First-principles data

Pb4SeS3 (R-3m), (01-15) surface
functional: DFT (r2SCAN)
remark: perhaps lowered by a distortion
E_surf: 0.27 J/m2

rhombohedral BiSrBaSbO6 (10-11) surface (R3, no. 146)
functional: DFT (r2SCAN)
remark: perhaps lowered by a distortion
E_surf: 0.79 J/m2

TiIr (Cmmm), (131) surface
functional: DFT (r2SCAN)
E_surf: 2.29 J/m2

orthorhombic CuBa2F6 (111) surface (Cmce, no. 64)
functional: r2SCAN+U+rVV10
E_surf: 0.73 J/m2

orthorhombic CoMnP2 (102) surface (Pmc21, no. 26)
functional: DFT (r2SCAN)
E_surf: 1.29 J/m2

triclinic WYN2 (111) surface (P-1, no. 2)
functional: DFT (r2SCAN)
E_surf: 1.34 J/m2

monoclinic Zn8Cu16Ge8OS31 (11-1) surface (Cm, no. 8)
functional: DFT (r2SCAN)
E_surf: 0.56 J/m2

8H-carborundum (10-11) surface
functional: DFT (r2SCAN)
remark: may be polar
E_surf: 3.72 J/m2
experimental value: SiC (phase not stated): mean surface energy = 2.8 J/m² (ceramic)

monoclinic Ca8Mg8SbO32As7F8 (201) surface (C2, no. 5)
functional: DFT (r2SCAN)
remark: perhaps lowered by a distortion
E_surf: 0.86 J/m2

monoclinic MgGa(HPO4)(PO4)·2H2O (10-2) surface (P21, no. 4)
functional: r2SCAN+rVV10
E_surf: 0.82 J/m2

zinc-blende GaBi (F-43m), (331) surface
functional: r2SCAN+rVV10
E_surf: 0.63 J/m2

rhombohedral Bi3SbTe6 (11-20) surface (R3m, no. 160)
functional: r2SCAN+D4
E_surf: 0.52 J/m2